Relaxed structures from a DFT study of these cases:
- cleavage on the (111) plane of SrF2 (Fm-3m); fluorite-type structure
- the (111) surface of SrF2 (Fm-3m); fluorite-type structure, cut between atomic planes 1.67 Å apart, with F outermost on both sides

They can include metastable forms, forms that only their symmetry keeps from distorting, and reference structures, such as a clean host or a free molecule. Many lattices were held, and may come from another functional. Learned potentials proposed many of the starting structures, and made any amorphous part.

A slab (10 F and 5 Sr atoms), relaxed in r2SCAN with the first 3 atoms held:
15
Lattice="4.0932 0 0 2.0466 3.5448 0 0 0 27.5" pbc="T T F"
F 4.093 2.363 12.934
Sr 0 0 13.77
F 2.046 1.182 14.605
F 4.089 0.011 6.293
Sr 2.043 1.192 7.098
F 4.09 2.374 7.941
F 2.044 1.189 9.579
Sr 4.091 2.37 10.426
F 4.091 0.006 11.261
F 2.048 3.539 16.278
Sr 2.048 1.175 17.113
F 4.095 2.355 17.961
F 2.05 1.171 19.598
Sr 4.096 2.353 20.441
F 2.05 3.534 21.246
